Simulation summary

A (100) film of HfNbPd (about 8 Å thick (on the ordered crystal's own axes), with Ag for the outermost Pd) was studied in GGA-PBEsol, where its WF equals 3.7 eV.
BaMg6Al2 (space group P4/mmm) was studied in r2SCAN+SOC, where its N(E) within ~0.4 eV of EF equals 0.405 states/eV per atom.
Within r²SCAN, Y4S3O4 (space group Amm2) is found to have a lattice parameter a of 8.151 Å, a lattice parameter b of 3.776 Å and a lattice constant c of 12.08 Å.
Cl substituting for Se (next to 1 Cr, 3 Na and 2 Sc) in Na2ScCrSe4 (space group P2/m) (1 in 16) was studied in rMS-RPBEl, where its calculated width of the largest electronic gap close to EF equals 0.724 eV and its calculated occupied-unoccupied gap equals 0.140 eV.